crystal	symmetry	system	theory	remark	result	observed
rhombohedral Ba2BiTaO6	-	external pressure of 6 GPa	rev-vdW-DF2	-	electron band mass 0.50 m_0	-
CuPt-ordered GaP0.5As0.5	#160	external pressure of 2 GPa	r2SCAN meta-GGA	doubtful	electron band mass 0.16 m_0	-
CdI2-type SnSe2	-	-	DFT-LDA	-	calculated smallest valence-to-conduction band gap at the same k-point 0.691 eV	smallest direct gap = 1.97 eV (CdI2 type, single crystal, 77 K, allowed direct transitions, optical absorption edge)
CuAlSe2	#160	-	r2SCAN+D3(BJ)	-	calculated energy band gap 0.0 eV	CuAlSe2 (chalcopyrite, I-42d): band gap = 2.7 eV (298 K)